Simulation summary

We ran r2SCAN+rVV10 on SbTeSe₄ (P1̄, #2) and found that its formation energy is 0.0 eV per atom.